Calculated properties

Formula & Space group & System & Functional & Result \\
\hline
indium aluminum nitride (In$_2$AlN$_3$) & No. 156 & +1.5% uniaxial strain along [0001] & DFT (LDA) & directionally averaged hole effective mass (harmonic mean) 0.222 m_e \\
Ba3Te2O9 & R-3m & - & PET-OMat-S (machine-learned potential) & bulk modulus K 80 GPa \\